compound & symmetry & case & theory & remark & result \\
\hline
MgLaY & I4mm & shear strain of +1.12% between the [110] and [001] directions & DFT (LDA) & - & D(E) averaged from about 0.4 eV below to about 0.4 eV above E$_{F}$ 1.184 states/eV per atom \\
NiCu$_{2}$ & I4/mmm & -2.4% strain along [110], no Poisson relaxation & DFT-HSE06 & - & calculated bandgap 0.00 eV \\
Rb$_{2}$MgGeTe$_{4}$ & I$\bar{4}$2m & - & DFT-PBEsol & - & volume 33.9 Å³/atom \\
Nb$_{2}$GaC MAX phase & - & - & DFT-HSE06 & - & lowest zone-center optical phonon frequency (negative if imaginary) 83.98 cm-1 \\
AlIn3NP3 & Cm & - & DFT-r2SCAN & - & volume 21.3 Å³/atom \\
ClLi$_{2}$RbSe & #107 & constrained to the CsLi$_{2}$SeCl lattice & RS-DDH & - & calculated bandgap 4.83 eV \\
Sn$_{2}$S$_{3}$Te & Pm & - & rVV10 & - & calculated bandgap 0.00 eV \\
CaPdAgZn & R3m & - & DFT-PBEsol & without LO-TO splitting & top zone-centre optical mode 207 cm-1 \\
TlPS2Se2 & C2 & - & DFT-PBEsol & - & calculated bandgap 0.67 eV \\
chalcopyrite MgSiAs2 & I-42d & -3% biaxial strain in the (001) plane & DFT (LDA) & - & volume 22.5 Å³/atom \\
Li$_{2}$MgBrCl$_{3}$ & Amm2 & - & DFT-PBEsol & - & ε$_{s}$ 9.6 \\
RbAu & Fm$\bar{3}$m & - & DFT-HSE06 & without LO-TO splitting & top zone-centre optical mode 59 cm-1 \\